First-principles data

the reaction C2H2* → 2 CH* on Co/Si-terminated CoSi2(110)
functional: optB88-vdW//rev-vdW-DF2
remark: the same calculation in rev-vdW-DF2 missed its lab check
transition-state energy relative to the adsorbed reactant: 1.72 eV
saddle-point energy with respect to the gaseous reactant: -0.83 eV

reaction Hf(NH3)CpCl* → Hf(NH2)CpCl* + H* on Hf/N-terminated HfN(100)
functional: optB88-vdW//rev-vdW-DF2
remark: the same calculation in rev-vdW-DF2 missed its lab check; the barrier may be too low, as DFT didn't follow the whole path
transition-state energy relative to the adsorbed reactant: 0.74 eV

reaction Ru(tmm)(CO)3* → Ru(CO)3* + tmm* on Ru(10-15) precovered with 8.9 CO per nm², 1.69 nm² cell, tmm: trimethylenemethane
functional: RPBE//rev-vdW-DF2
remark: an adsorbed state may be short-lived; the saddle has no imaginary mode on a rigid slab; the reactant is unbound in this method, so this means little
transition-state energy relative to the adsorbed reactant: 0.61 eV

surface decomposition Al(C<sub>2</sub>H<sub>5</sub>)* → Al* + C<sub>2</sub>H<sub>5</sub>* on NiAl(100) terminated by aluminum
functional: optB88-vdW//rev-vdW-DF2
remark: the same calculation in rev-vdW-DF2 missed its lab check; the barrier may be too low, as DFT didn't follow the whole path
transition-state energy relative to the adsorbed reactant: 0.71 eV

reaction IrCp(CO)2* → IrCp(CO)* + CO* on Ir(211) precovered with 7.7 O per nm², 1.82 nm² surface supercell
functional: RPBE//rev-vdW-DF2
remark: an adsorbed state may be short-lived; the reactant is unbound in this method, so this means little
transition-state energy relative to the adsorbed reactant: 0.19 eV

splitting of adsorbed Rh(acac)(CO)<sub>2</sub> into Rh(CH<sub>3</sub>C(O)CHC(CH<sub>2</sub>)O)(CO)<sub>2</sub>* and H* on Rh(111) with a preadsorbed CO density of 3.8 per nm², 1.57 nm² cell, acac: acetylacetonate
functional: r²SCAN+rVV10//rev-vdW-DF2
remark: the same calculation in rev-vdW-DF2 missed its lab check on clean surfaces' barriers; the slab's lower magnetic state isn't used
transition-state energy relative to the adsorbed reactant: 0.45 eV
saddle-point energy with respect to the gaseous reactant: -3.75 eV
difference in gas-referenced transition-state energy between the covered and clean surfaces (covered − clean): -0.13 eV

CHCHCHCHCHC(a) → CCHCHCHCHC(a) + H(a) on RuAl(110)-Al/Ru
functional: r²SCAN+rVV10//rev-vdW-DF2
remark: the same calculation in rev-vdW-DF2 missed its lab check; the slab's lower magnetic state isn't used
transition-state energy relative to the adsorbed reactant: 0.38 eV

CH<sub>2</sub>CCH* → CH<sub>2</sub>CC* + H*, Al/Cu-terminated θ-CuAl<sub>2</sub>(101)
functional: r²SCAN+rVV10//rev-vdW-DF2
remark: the same calculation in rev-vdW-DF2 missed its lab check
transition-state energy relative to the adsorbed reactant: 1.66 eV

surface reaction CHCHC* → CHC* + CH* on η2 CuAl(001) (Al/Cu termination, b < c < a setting)
functional: r²SCAN+rVV10//rev-vdW-DF2
remark: the same calculation in rev-vdW-DF2 missed its lab check; the surface itself rearranges; a much lower path may exist
transition-state energy relative to the adsorbed reactant: 1.62 eV

C–SiCl bond scission in cyclo[CH(SiCl)CHCHCHCH]* giving (Cp)* + SiCl* on Mo/Si-terminated tetragonal MoSi<sub>2</sub>(110)
functional: RPBE//rev-vdW-DF2
transition-state energy relative to the adsorbed reactant: 0.69 eV

formation of a CH<sub>3</sub>C(CH<sub>2</sub>)(CH<sub>3</sub>)N ligand from surface-bound Mo((CH<sub>3</sub>)<sub>3</sub>CN)2(N(CH<sub>3</sub>)<sub>2</sub>)2 with loss of H*, giving Mo(CH<sub>3</sub>C(CH<sub>2</sub>)(CH<sub>3</sub>)N)((CH<sub>3</sub>)<sub>3</sub>CN)(N(CH<sub>3</sub>)<sub>2</sub>)2* on Mo(321) with a 5.4 Si/nm² precoverage, 1.67 nm² surface supercell
functional: r²SCAN+rVV10//rev-vdW-DF2
remark: the same calculation in rev-vdW-DF2 missed its lab check on clean surfaces' barriers
transition-state energy relative to the adsorbed reactant: 0.80 eV
saddle-point energy with respect to the gaseous reactant: -2.55 eV

the reaction CH2CHCH2* → CH2CHCH* + H* on Ni-terminated δ-Ni2Si(100) (axes b < a < c) precovered with 5.7 SiCl per nm², 1.05 nm² cell
functional: r²SCAN+rVV10//rev-vdW-DF2
remark: the same calculation in rev-vdW-DF2 missed its lab check on clean surfaces' barriers; the layer rearranges into a higher form than its reference, and a lower one may exist
transition-state energy relative to the adsorbed reactant: 1.37 eV
reverse activation barrier from the separately adsorbed products: 0.93 eV
difference in gas-referenced transition-state energy between the covered and clean surfaces (covered − clean): 1.05 eV

reaction SiBr<sub>3</sub>CH<sub>3</sub>* → SiBr<sub>3</sub>* + CH<sub>3</sub>* on Si/Ti-terminated C54-TiSi<sub>2</sub>(131) (axes a < b < c)
functional: r²SCAN+rVV10//rev-vdW-DF2
remark: the same calculation in rev-vdW-DF2 missed its lab check; only an estimate, as no saddle converged; further bonds break past the saddle
transition-state energy relative to the adsorbed reactant: 0.89 eV
saddle-point energy with respect to the gaseous reactant: -0.30 eV

reaction Al(CH<sub>3</sub>CH(CH<sub>2</sub>)CH<sub>3</sub>)3Cl* → Al(CH<sub>3</sub>CH(CH<sub>2</sub>)CH<sub>3</sub>)2Cl* + CH<sub>3</sub>CH(CH<sub>2</sub>)CH<sub>3</sub>* on Al-terminated D023-ZrAl<sub>3</sub>(110)
functional: r²SCAN+rVV10//rev-vdW-DF2
remark: the same calculation in rev-vdW-DF2 missed its lab check; the barrier may be too low, as DFT didn't follow the whole path
transition-state energy relative to the adsorbed reactant: 0.44 eV

dissociation of adsorbed SiH<sub>2</sub>I<sub>2</sub> into adsorbed SiHI<sub>2</sub> and H on the I-covered, Si-terminated TaSi<sub>2</sub>(10-12) surface (6.5 I nm⁻²), 1.53 nm² surface supercell
functional: rev-vdW-DF2
remark: this method missed its lab check on clean surfaces' barriers; the surface itself rearranges; an adsorbed state may be short-lived; it may split as it lands; the barrier may be far too high, as the path may not begin at the reactant's lowest pose; the search may have missed a lower arrangement of the layer; a lower path, on which other bonds change too, may exist
transition-state energy relative to the adsorbed reactant: 2.26 eV

H loss from SiH<sub>3</sub>N(CH<sub>3</sub>)<sub>2</sub>* to give SiH<sub>2</sub>N(CH<sub>3</sub>)<sub>2</sub>* and H* on the Si-terminated (112) facet of tetragonal-phase WSi<sub>2</sub> already carrying 12.9 O adatoms per nm², 1.24 nm² surface supercell
functional: RPBE//rev-vdW-DF2
remark: the surface itself rearranges; may include a further rebuilding of the surface
transition-state energy relative to the adsorbed reactant: 1.43 eV
difference in gas-referenced transition-state energy between the covered and clean surfaces (covered − clean): 1.14 eV

the reaction cyclo[CH2CH2CH2CH2CH2CH2]* → cyclo[CH2CH2CH2CH2CH2CH]* + H* on Pt(111)
functional: RPBE//rev-vdW-DF2
remark: the reactant is unbound in this method, so this means little
transition-state energy relative to the adsorbed reactant: 0.92 eV